compound; symmetry; case; functional; M_tot per cell [μ_B]; largest on-site spin moment [μ_B]
rhombohedral BaTiO3; R3m; N substituting for O, dopant: N, 4.76%; GGA-PBE; 1; 0.477